rev-vdW-DF2//r2SCAN+rVV10 gives the reaction HCl(g) → HCl(surface, split or whole) on hydroxylated low-cristobalite SiO2(101) with 4.9 non-geminal silanols per nm², after 4.9 HCl per nm² have adsorbed (in-plane supercell area: 1.63 nm2) (remark: not checked against measurements) a mean ΔE_rxn from zero up to this coverage of -0.50 eV and a mean ΔE_rxn from 3.7 nm⁻² up to this coverage of -0.54 eV. HSE06//r2SCAN+rVV10 predicts that the reaction O(surface) + Cl2(g) → 2 Cl(surface) + 1/2 O2(g) on initially bare m-HfO2(-111) at an oxygen replacement density of 5.3 nm⁻², with 2 Cl taking the place of each O (in-plane supercell area: 1.31 nm2) (remark: not checked against measurements; a rebuilt layer, which a real surface needn't reach) has a mean ΔE_rxn from zero up to this coverage of -0.20 eV. r2SCAN+rVV10 gives the reaction 1/2 Br2(g) → Br(surface) on clean Mo(110) surface after uptake of 3.6 Br atoms/nm² (in-plane supercell area: 0.84 nm2) (remark: this method missed its lab check) a mean ΔE_rxn from zero up to this coverage of -3.09 eV and a mean ΔE_rxn from 1.2 nm⁻² up to this coverage of -3.10 eV. rev-vdW-DF2//r2SCAN+rVV10 predicts that the reaction OH(surface) + 1/2 Cl2(g) → Cl(surface) + 1/2 O2(g) + 1/2 H2(g) on Si0.5Ge0.5(100), with OH on each dimer's Si and H on its Ge, on alternate sides of the row, after replacing 1.6 OH per nm² by Cl (in-plane supercell area: 1.23 nm2) (remark: r2SCAN+rVV10 missed its lab check on metals; one random arrangement of the alloy) has a mean ΔE_rxn from zero up to this coverage of 1.32 eV. r2SCAN+rVV10 gives the reaction H(g) → H(surface) on clean Al(111) surface after uptake of 3.6 H atoms/nm² (in-plane supercell area: 0.83 nm2) (remark: this method missed its lab check) a mean ΔE_rxn from zero up to this coverage of -2.11 eV. rev-vdW-DF2//r2SCAN+rVV10 predicts that the reaction HF(g) → HF(surface, split or whole) on Si(100)-(2×1):H (one H on each dimer atom) after adsorbing 1.7 HF per nm² (in-plane supercell area: 1.18 nm2) (remark: r2SCAN+rVV10 missed its lab check on metals; a rebuilt layer, which a real surface needn't reach) has a mean ΔE_rxn from zero up to this coverage of -1.33 eV and a mean ΔE_rxn from 0.8 nm⁻² up to this coverage of -1.50 eV. r2SCAN+rVV10 predicts that the reaction HBr(g) → HBr(surface, split or whole) on initially bare monoclinic ZrO2 (-111) surface at a HBr coverage of 5.3 nm⁻² (in-plane supercell area: 1.33 nm2) (remark: not checked against measurements; a rebuilt layer, which a real surface needn't reach) has a mean ΔE_rxn from zero up to this coverage of -1.74 eV and a mean ΔE_rxn from 3.0 nm⁻² up to this coverage of -1.33 eV. rev-vdW-DF2//r2SCAN+rVV10 gives the reaction OH(surface) + 1/2 F2(g) → F(surface) + 1/2 O2(g) + 1/2 H2(g) on restructured hydroxylated hexagonal La2O3(0001) carrying OH, following ligand exchange of 10.0 OH nm⁻² for F (in-plane supercell area: 1.20 nm2) (remark: not checked against measurements; a rebuilt layer, which a real surface needn't reach) a mean ΔE_rxn from zero up to this coverage of -1.03 eV. RPBE//r2SCAN+rVV10 gives the reaction N(g) → N(surface) on initially bare Cu(110), after adsorbing 5.6 N per nm² (0.72 nm² cell) (remark: r2SCAN+rVV10 missed its lab check; a rebuilt layer, which a real surface needn't reach) a mean ΔE_rxn from zero up to this coverage of -4.06 eV. RPBE//r2SCAN+rVV10 predicts that the reaction 2 N(surface) + 3 H2O(g) → 3 O(surface) + 2 NH3(g) on rearranged form of bare β-Si3N4(0001), after replacing 2 N by 3 O at 2.0 places per nm² (1.50 nm² cell) (remark: not checked against measurements; a rebuilt layer, which a real surface needn't reach; its edge-sharing tetrahedra may be unusually reactive) has a mean ΔE_rxn from zero up to this coverage of -5.04 eV and a mean ΔE_rxn from 1.3 nm⁻² up to this coverage of -6.30 eV. rev-vdW-DF2//r2SCAN+rVV10 gives the reaction 1/2 O2(g) → O(surface) on initially bare TiN(100), after adsorbing 1.4 O per nm² (0.71 nm² cell) (remark: not checked against measurements; a rebuilt layer, which a real surface needn't reach) a mean ΔE_rxn from zero up to this coverage of -3.02 eV. r2SCAN+rVV10 gives the reaction HCl(g) → HCl(surface, split or whole) on initially clean bixbyite In2O3(111) after adsorption of 3.4 HCl/nm² (in-plane supercell area: 1.78 nm2) (remark: not checked against measurements) a mean ΔE_rxn from zero up to this coverage of -2.10 eV and a mean ΔE_rxn from 1.7 nm⁻² up to this coverage of -1.53 eV.